{"compound": "Cu5Ge", "space_group": "C2/m", "system": "(1 0 0) surface, 3.8 Å film", "method": "SG4", "remark": "doubtful", "work function [eV]": 4.07}
{"compound": "Zn2TiO4", "space_group": "P4322", "system": "B substituting for Zn (4-fold site), 1 in 8", "method": "LDA", "remark": "doubtful", "net spin moment of the cell [μB]": 0.000, "largest spin moment on one atom [μB]": 0.000}
{"compound": "Ga2AlAsTe3", "space_group": "Cm", "system": "(0 1 0) surface, 10.2 Å film", "method": "HSE03", "computed band gap [eV]": 1.12}
{"compound": "Ga5Al2P4Sb3", "space_group": "Cm", "system": "neutral Ga antisite on the P site (site 1 of 4), 42-atom cell, from the pure elements", "method": "LDA", "remark": "doubtful: it includes the strain energy of another functional's geometry", "formation energy [eV]": 1.87}
{"compound": "LuFe4B", "space_group": "P6/mmm", "system": "P substituting for B, 1 in 6", "method": "HSE06", "net spin moment of the cell [μB]": 55.43, "largest spin moment on one atom [μB]": 2.952}
{"compound": "VRh3", "space_group": "Pm-3m", "method": "optB88-vdW", "density of states within about 0.4 eV of the Fermi level [states/eV per atom]": 0.771}
{"compound": "Ag2In3Sn2", "space_group": "C2/m", "method": "PET-OMat-S (machine-learned potential)", "remark": "without LO-TO splitting", "highest zone-center phonon frequency [cm⁻¹]": 135}
{"compound": "WMoCuAl5", "space_group": "P4/mmm", "system": "neutral Al antisite on the W site, 32-atom cell, from the pure elements", "method": "r²SCAN", "formation energy [eV]": 1.71}